{"compound": "L12 Pt3Fe", "method": "SCAN", "remark": "not the ground state", "net magnetization [μ_B/atom]": 1.19, "observed": "Pt3Fe (disordered, Fm-3m): saturation moment per atom = 1 μB (disordered by plastic deformation, 24.9 at.% Fe)"}
{"compound": "HfVO4", "space_group": "Pc", "system": "-3% biaxial strain in the (001) plane, other dimensions held", "method": "DFT (PBEsol)", "net magnetization [μ_B/atom]": 0.17}
{"compound": "B2 MnNi", "space_group": "Pm-3m, #221", "method": "PBE+SOC", "net magnetization [μ_B/atom]": 2.16}
{"compound": "orthorhombic TlMnZrF7", "space_group": "Cmcm, #63", "method": "r2SCAN meta-GGA", "net magnetization [μ_B/atom]": 0.50}
{"compound": "tetragonal SmCa", "space_group": "P4/mmm, #123", "system": "on the lattice of SmLa", "method": "DFT (PBEsol)", "net magnetization [μ_B/atom]": 3.41}
{"compound": "tetragonal PrBiS2Cl2", "space_group": "P4mm, #99", "method": "PBE+D3(BJ)", "net magnetization [μ_B/atom]": 0.33}
{"compound": "TiIn", "space_group": "Pm-3m", "system": "on the lattice of HfIn", "method": "AM05", "net magnetization [μ_B/atom]": 0.28}
{"compound": "tetragonal La2VO5", "space_group": "I4/m, #87", "method": "PBE+U", "net magnetization [μ_B/atom]": 0.00}
{"compound": "monoclinic TiFeTe4", "space_group": "P2/m, #10", "method": "rVV10", "net magnetization [μ_B/atom]": 0.00}
{"compound": "cubic Mn2Co21B6", "space_group": "Fm-3m, #225", "method": "DFT (PBE)", "net magnetization [μ_B/atom]": 0.95}
{"compound": "tetragonal Ni2Cu", "space_group": "I4/mmm, #139", "system": "-1% biaxial strain in the (001) plane", "method": "DFT (PBEsol)", "net magnetization [μ_B/atom]": 0.31}
{"compound": "tetragonal VFe5Co4", "space_group": "P4/mmm, #123", "method": "revPBE", "remark": "doubtful", "net magnetization [μ_B/atom]": 1.84}